monoclinic hafnia (space group P2<sub>1</sub>/c, #14), Cu<sub>i</sub>-Sc<sub>Hf</sub> complex, charge -1, spin 1/2, about C1 symmetry, nucleus: Hf with 7 O at 2.09 to 2.30 Å and 1 Cu at 2.58 Å, 2.58 Å from the atom with the most spin | HSE06 (remark: hardly checked against measurements for such a metal; this charge is never the stable one; the orbital term is left out, and may be large; the isotropic part lacks core polarization) | isotropic component of the ¹⁷⁷Hf hyperfine tensor 29.3 MHz | ¹⁷⁷Hf anisotropic hyperfine parameter b (A∥ = a + 2b) 8.52 MHz
ordered Hf<sub>0.5</sub>Zr<sub>0.5</sub>O<sub>2</sub> (space group Pc, #7), La<sub>Zr</sub>-La<sub>Zr</sub> complex, polar orthorhombic phase, Hf and Zr in alternate (001) planes, charge -1, spin 1/2, about C1 symmetry, nucleus: Hf with 7 O at 2.00 to 2.36 Å, 2.08 Å from the atom with the most spin | HSE06 (remark: this charge is never the stable one; the isotropic part lacks core polarization) | isotropic component of the ¹⁷⁷Hf hyperfine tensor -23.2 MHz | ¹⁷⁷Hf anisotropic hyperfine parameter b (A∥ = a + 2b) -0.97 MHz